{"compound": "BiAsO3", "space_group": "#14", "method": "r2SCAN+rVV10", "in-plane conduction-band effective mass [m_e]": 0.71, "electron DOS effective mass [m_e]": 0.98, "300 K effective density of conduction-band states NC [cm^-3]": 2.4e+19, "splitting between the lowest and second-lowest conduction bands [eV]": 0.00, "hole effective mass mh* [m_e]": 1.5, "effective hole mass in the layer plane [m_e]": 1.6}
{"compound": "C22H24La2O16", "space_group": "P-1", "method": "r2SCAN+rVV10", "in-plane conduction-band effective mass [m_e]": 7.4, "electron DOS effective mass [m_e]": 8.3, "300 K effective density of conduction-band states NC [cm^-3]": 6e+20, "splitting between the lowest and second-lowest conduction bands [eV]": 0.16, "hole effective mass mh* [m_e]": 9.0, "effective hole mass in the layer plane [m_e]": 6.1}
{"compound": "V6MgO5F19", "space_group": "#1", "method": "r2SCAN+U+rVV10", "in-plane conduction-band effective mass [m_e]": 9.8, "electron DOS effective mass [m_e]": 12, "300 K effective density of conduction-band states NC [cm^-3]": 1e+21, "gap to the next-higher conduction band in the same spin channel [eV]": 0.01, "hole effective mass mh* [m_e]": 12, "effective hole mass in the layer plane [m_e]": 7.8}
{"compound": "ScYI6", "space_group": "#5", "method": "r2SCAN+rVV10", "in-plane conduction-band effective mass [m_e]": 1.6, "electron DOS effective mass [m_e]": 2.3, "300 K effective density of conduction-band states NC [cm^-3]": 8.6e+19, "splitting between the lowest and second-lowest conduction bands [eV]": 0.05, "hole effective mass mh* [m_e]": 1.2, "effective hole mass in the layer plane [m_e]": 2.0}